Calculated properties

SevenNet-l3i5 (machine-learned potential) gives Ta5V [#123] a bulk modulus of 187 GPa.
HISS predicts that CaAg2P [#8] has a bulk modulus of 54 GPa.
DFT (r2SCAN) gives FeCd3Se4 [P-42m] a bulk modulus of 54 GPa.
DFT-LDA gives ordered Cd0.2Zn0.8S0.8Se0.2 [#119] a bulk modulus of 79 GPa.
DFT (r2SCAN) predicts that Fr2Ag5AuS4 [#12] has a bulk modulus of 12 GPa.
PET-OMAD-S (machine-learned potential) gives Y2Sc2AlN5 [#71] a bulk modulus of 181 GPa.
DFT (PBEsol) gives Mo2TaNbC4 [Pmmm] a bulk modulus of 342 GPa.
MACE-MPA-0 (machine-learned potential) gives WTiSiC3 [#156] a bulk modulus of 180 GPa.
SevenNet-l3i5 (machine-learned potential) predicts that LiLu2RuO6 [#14] has a bulk modulus of 106 GPa.
MACE-MPA-0 (machine-learned potential) predicts that AgCu2AsTe4 [#31] has a bulk modulus of 40 GPa.
PET-OMAD-S (machine-learned potential) predicts that NaSr2AgCl6 [#146] has a bulk modulus of 27 GPa.
PET-MAD-S 1.6+D3(BJ) (machine-learned potential) predicts that C2HgN2Te2 [#14] (remark: doubtful: it relaxed to a cell whose proportions differ from the given one's by over 8%) has a bulk modulus of 14 GPa.
MACE-MPA-0 (machine-learned potential) gives AuScO2 [#166] a bulk modulus of 126 GPa.
DFT (PBEsol) gives VRh4 [#87] a bulk modulus of 284 GPa.
SevenNet-l3i5 (machine-learned potential) gives Ir5Pt3 [#123] a bulk modulus of 301 GPa.
hybrid DFT (HSE06) predicts that Nb3IrRu2 [#123] has a bulk modulus of 263 GPa.